PBEsol ΔSCF on r²SCAN+rVV10 geometries predicts that a surface Ir atom (bonded to H and 9 Ir, and to Si of the adsorbate; 0.1 Å above the adsorbate-free surface's top heavy atom; one of 3 alike) beside reacted SiH3(NEt2) (split into C4H10NSi (on Ir) and 3 × H (on Ir)) on bare Ir(111) (coverage 0.98 per nm²) (remark: its lab check passed, but had no case like this; other products may be lower) has a core-level Ir 4f7/2 binding energy (from the Fermi level, calibrated to one measured line) of 60.48 eV and a core-level Ir 4f7/2 binding-energy shift (relative to the substrate's own line) of -0.33 eV.